Calculated properties

amorphous In-Ga-Zn-O (In:Ga:Zn = 1:3:6), Zn atom (bonded to 4 O; 3.09 Å from the defect) at an O vacancy (charge +2; the missing O was bonded to 2 Ga and 1 Zn; nearest metals Ga at 2.0 Å, Zn at 2.5 Å, Zn at 3.1 Å, Ga at 3.2 Å and Zn at 3.4 Å)
functional: r²SCAN
remark: such values missed their lab check; a learned potential made the glass; includes a lasting rearrangement of the glass
C_Q (e²qQ/h) of ⁶⁷Zn: -15.4 MHz
EFG asymmetry parameter η: 0.41

non-crystalline In-Zn oxide of metal composition In:Zn = 1:5, Zn atom (bonded to 4 O; 3.24 Å from the defect) at an O vacancy holding one H (charge +1; as H on metal; the missing O was bonded to 4 Zn; nearest metals Zn at 1.9 Å, Zn at 2.0 Å, Zn at 2.0 Å, Zn at 2.6 Å and In at 3.0 Å)
functional: r²SCAN
remark: such values missed their lab check; a learned potential made the glass; the sign means little, as η is near 1
C_Q (e²qQ/h) of ⁶⁷Zn: -15.6 MHz
EFG asymmetry parameter η: 0.93